DFT results

Within r2SCAN+rVV10, Al/P co-doped orthorhombic Pbcn HfO2 with 9.38% Al and 9.38% P on the cation sites (0 GPa, Hf26Al3P3O64 quasirandom supercell, single configuration) (remark: not checked against measurements) is found to have a ΔE vs. monoclinic (P2_1/c) of 107.0 meV per formula unit.